DFT results

Q: What does r2SCAN+rVV10 give for a neutral cobalt vacancy defect (site 1 of 2) in NbW₂MoCo₈ (P4̄m2, No. 115) (24-site supercell, all Δμ = 0 relative to the elemental phases) (remark: doubtful: it includes the strain energy of another functional's geometry)?
A: The formation energy is 2.00 eV.

Task: estimate the r²SCAN result for Rh₄CuAl₅(110) (P4/mmm, No. 123) (slab thickness = 8.4 Å).
Answer: electronic DOS in a window of about ±0.2 eV centered on the Fermi energy 0.415 states/eV per atom

Q: What does PBEsol give for the (11-20) surface of TaNiCu (P-6m2) (8.3 Å film)?
A: The surface formation energy is 2.68 J/m^2.

Task: estimate the r2SCAN+D4 result for a neutral O interstitial in AgCuF6 (P312) (24-atom cell, from the pure elements).
Answer: formation energy 2.27 eV

Q: What does MACE-MPA-0 (machine-learned potential) give for hafnium substituting for lanthanum (13-fold site) in La₃Zn₂ (I4/mmm, No. 139) (1 in every 15 substituted)?
A: The substitutional energy is 0.85 eV.

Task: estimate the r²SCAN result for Sc₄TiIn₅(110) (P4/mmm, No. 123) (slab thickness = 8.8 Å) (remark: doubtful: two programs disagree under PBEsol).
Answer: magnetization M 0.00 μB/atom

Q: What does rev-vdW-DF2 give for a 2D form of RhMnSe₄ (P2/m, No. 10) (1 layer thick)?
A: The formation enthalpy is -0.31 eV atom⁻¹.

Task: estimate the HSE06 result for mercury substituting for zinc in FrZnAs (P6₃/mmc, No. 194) (1 in every 8 substituted).
Answer: computed largest spacing between adjacent energy levels near the Fermi level 0.483 eV and computed occupied-unoccupied gap 0.483 eV

Task: estimate the PBEsol result for W₂Pt₃Pd(110) (Pmm2, No. 25) (slab thickness = 6.8 Å).
Answer: electronic DOS in a window of about ±0.2 eV centered on the Fermi energy 0.688 states/eV per atom

Task: estimate the PBEsol result for a neutral strontium vacancy defect in Sr₂Zn₄AlGe₃ (P4̄m2, No. 115) (30 atoms per supercell).
Answer: electronic DOS in a window of about ±0.4 eV centered on the Fermi energy 0.263 states/eV per atom

Q: What does HSE06 give for Sc₂Rh₄ZnSn(101̄0) (R3̄m, No. 166) (slab thickness = 5.1 Å)?
A: The electronic DOS in a window of about ±0.2 eV centered on the Fermi energy is 0.395 states/eV per atom.

Q: What does LDA give for a (010) film of Ca2PdAu (about 9 Å thick (on the ordered crystal's own axes), with Pt for the outermost Au)?
A: The electronic DOS in a window of about ±0.2 eV centered on the Fermi energy is 0.310 states/eV per atom.

Q: What does r2SCAN+SOC give for Pd₃Au₄Cu(010) (C2/m, No. 12) (slab thickness = 10.0 Å) (remark: doubtful: it includes the strain energy of another functional's geometry)?
A: The surface formation energy is 1.43 J/m^2.

Task: estimate the r²SCAN result for V₆CuAg₃ (Amm2, No. 38).
Answer: mean Ag–neighbor distance (14 nearest neighbors) 2.895 Å

Task: estimate the PBEsol result for a neutral arsenic vacancy defect (site 2 of 5) in ordered GaP₀.₃₇₅As₀.₆₂₅ (Cm, No. 8) (32-site supercell, all Δμ = 0 relative to the elemental phases).
Answer: formation energy 2.89 eV

Task: estimate the LDA result for CoTi₂S₄(001) (C2/m, No. 12) (slab thickness = 10.2 Å) (remark: doubtful: it includes the strain energy of another functional's geometry).
Answer: surface formation energy 1.83 J/m^2

Task: estimate the N12 result for Sn3Ge3Si (Imm2).
Answer: electronic DOS in a window of about ±0.4 eV centered on the Fermi energy 0.081 states/eV per atom

Task: estimate the r2SCAN+SOC result for WPt₈(001) (I4/mmm, No. 139) (slab thickness = 7.8 Å).
Answer: work function Φ 5.44 eV

Task: estimate the SCAN+rVV10 result for Li₂Ba₂PSb (P6̄m2, No. 187).
Answer: m_e* 0.40 m₀

Q: What does PBEsol give for SrBi₂O₆(112̄0) (P3̄1m, No. 162) (slab thickness = 8.4 Å)?
A: The VBM depth below vacuum is 6.95 eV.

Q: What does r²SCAN give for CdZn₂O₃ (Fmmm, No. 69)?
A: The lattice constant a is 4.494 Å, the cell parameter along the b axis is 4.492 Å, the c-axis length is 13.17 Å, the ρ is 7.273 g cm⁻³, the mean nearest-neighbor separation is 2.105 Å and the mean Cd–neighbor distance (6 nearest neighbors) is 2.266 Å.

Q: What does HSE06 give for a neutral aluminum vacancy defect (6-fold site) in Co₂AgCu₂Al₅ (Cm, No. 8) (30-site supercell, all Δμ = 0 relative to the elemental phases) (remark: doubtful: it includes the strain energy of another functional's geometry)?
A: The formation energy is 2.81 eV.

Task: estimate the r2SCAN+rVV10 result for a neutral indium vacancy defect (site 4 of 5) in Pd₂Ni₂AgIn₅ (P3m1, No. 156) (30 atoms per supercell).
Answer: electronic DOS in a window of about ±0.4 eV centered on the Fermi energy 0.430 states/eV per atom

Task: estimate the r2SCAN+D3(BJ) result for TiGeTe₄ (Cmc2₁, No. 36).
Answer: m_e* 0.44 m₀

Q: What does HSE06 give for the (110) surface of rutile MoO2 (P42/mnm) (13.9 Å film)?
A: The computed band-gap energy is 0.00 eV.

Task: estimate the r2SCAN+rVV10 result for Ru substituting for Co (next to 4 Co, 2 Ir and 6 Ni) in IrCo6Ni5 (Cmmm) (1 in 18) (remark: doubtful: it includes the strain energy of another functional's geometry).
Answer: substitutional energy 0.53 eV

Q: What does HSE12+SOC give for niobyl arsenate(100) (P4/n, No. 85) (slab thickness = 6.6 Å)?
A: The VBM depth below vacuum is 9.65 eV.

Q: What does r2SCAN+rVV10 give for NiAuSn₆(101̄0) (R3̄, No. 148) (slab thickness = 5.5 Å)?
A: The work function Φ is 4.39 eV.

Q: What does BLYP give for Ta₄IrRhNi₁₆ (P1̄, No. 2) (remark: doubtful: the average over energy may be far from the value at the Fermi level itself, and can even change the other way)?
A: The electronic DOS in a window of about ±0.4 eV centered on the Fermi energy is 0.989 states/eV per atom.

Task: estimate the r²SCAN result for a neutral silicon-on-germanium antisite defect (next to 1 Si and 3 Sn) in ordered Sn₀.₅Si₀.₁₂₅Ge₀.₃₇₅ (Pm, No. 6) (32-site supercell, all Δμ = 0 relative to the elemental phases).
Answer: formation energy 0.14 eV

Task: estimate the HSE06 result for mercury substituting for sodium in NaTlO₂ (I4₁/amd, No. 141) (1 in every 8 substituted).
Answer: computed largest spacing between adjacent energy levels near the Fermi level 0.836 eV and computed occupied-unoccupied gap 0.000 eV

Task: estimate the r2SCAN+D3(BJ)-ATM result for InGaSe₃(010) (Cc, No. 9) (slab thickness = 11.9 Å).
Answer: E_vac − E_CBM 4.39 eV